| Compound | Symmetry | Method | Calculated Eg [eV] |
|---|---|---|---|
| Ag2Au3Sc5O10 | Cmcm, No. 63 | DFT-HSE06 | 3.2 |